bare W(110) against amorphous Si$_{3}$N$_{4}$ having 4.3 NH$_{2}$ and 4.3 NH sites per nm², initial uptake of Mo(C6H6)2 with no inhibitor, precursor partial pressure 10 Pa / transition-state theory on optB88-vdW//r2SCAN+rVV10 (no better than guessing on published processes) (remark: r2SCAN+rVV10 missed its lab check on sticking probabilities; first steps on ideal surfaces, not a film's selectivity; one patch of a glass that a learned potential made; the limits are for a further step that takes 1 s or no time; the slab has a lower form; this approach missed its lab check on selectivity; uptake on Si3N4 may be too low; uptake on W(110) may be too high) / lower bound on the uptake rate on W(110) relative to that on Si$_{3}$N$_{4}$ at 150 °C, as log10 15.0 / lower bound on the uptake rate on W(110) relative to that on Si$_{3}$N$_{4}$ at 250 °C, as log10 13.1 / lower bound on the uptake rate on W(110) relative to that on Si$_{3}$N$_{4}$ at 350 °C, as log10 11.8 / upper bound of log_10(r_W(110)/r_Si$_{3}$N$_{4}$), r = uptake rate, at 150 °C 17.5 / upper bound of log_10(r_W(110)/r_Si$_{3}$N$_{4}$), r = uptake rate, at 250 °C 15.0 / upper bound of log_10(r_W(110)/r_Si$_{3}$N$_{4}$), r = uptake rate, at 350 °C 13.3